{"formula": "cluster of 5 Mo atoms on freestanding single-layer MoS₂ with one S vacancy per 16 top-layer S sites", "case": "lowest-energy flat-lying configuration", "xc": "r2SCAN+rVV10", "remark": "the flat form isn't level", "min. d(Mo–Mo), intracluster [Å]": 2.14, "min. distance to a surface sulfur atom [Å]": 2.46, "Q_Bader of the cluster [e]": 1.66, "net Hirshfeld spin moment of the cluster [μB]": 0.0, "cluster/support interaction energy with the isolated cluster kept at its adsorbed geometry (positive for attraction) [eV]": 8.00}
{"formula": "α-MoO₃(010)-supported Mo_3 cluster (bare support)", "case": "lowest-energy flat-lying configuration", "xc": "r2SCAN+rVV10", "min. d(Mo–Mo), intracluster [Å]": 2.40, "min. distance to a surface oxygen atom [Å]": 1.93, "Q_Bader of the cluster [e]": 3.43, "net Hirshfeld spin moment of the cluster [μB]": 0.0, "cluster/support interaction energy with the isolated cluster kept at its adsorbed geometry (positive for attraction) [eV]": 11.24}
{"formula": "Mo 3-atom cluster on the bare (001) face of tetragonal W₂N (β-Mo₂N-type)", "case": "lowest-energy flat-lying configuration", "xc": "PBEsol", "remark": "the surface is metastable, as it has a lower form", "min. d(Mo–Mo), intracluster [Å]": 2.50, "min. distance to a surface nitrogen atom [Å]": 1.98, "Q_Bader of the cluster [e]": 0.16, "net Hirshfeld spin moment of the cluster [μB]": 0.7, "cluster/support interaction energy with the isolated cluster kept at its adsorbed geometry (positive for attraction) [eV]": 12.06}
{"formula": "2-atom Mo cluster on bare Si0.5Ge0.5(100), with buckled dimers (p(2×2))", "case": "energetically preferred 3D or upright adsorption geometry", "xc": "r2SCAN+rVV10", "remark": "may include a change of the surface itself; an atom lies within the surface", "min. d(Mo–Mo), intracluster [Å]": 2.15, "min. distance to a surface silicon atom [Å]": 2.60, "Q_Bader of the cluster [e]": 0.91, "net Hirshfeld spin moment of the cluster [μB]": 1.3, "cluster/support interaction energy with the isolated cluster kept at its adsorbed geometry (positive for attraction) [eV]": 5.15}